beta-Ga2O3, Hg_Ga, charge +1, spin 1, on the Ga site with 6 O at a mean 2.00 Å, about Cs symmetry, nucleus: O with 2 Ga at 1.86 to 1.97 Å and 1 Hg at 2.15 Å, 2.15 Å from the atom with the most spin, mean of 2 alike by r2SCAN on HSE06 geometries => ¹⁷O quadrupolar coupling constant CQ 7.19 MHz, spin density integrated over the atom's Voronoi cell 0.297 electrons
solid Ta2(C3H9NSi)2(NMe2)6 (C3H9NSi has SMILES C[Si](C)(C)[N-2]), molecular crystal, space group P-1, 6 formula units per primitive cell by rev-vdW-DF2 => average Ta–N bond length 2.041 Å, mean bridged tantalum–tantalum distance 3.166 Å, shortest intermolecular hydrogen–hydrogen contact distance 2.12 Å, smallest intermolecular C–H separation 2.76 Å, shortest intermolecular carbon–carbon contact distance 3.33 Å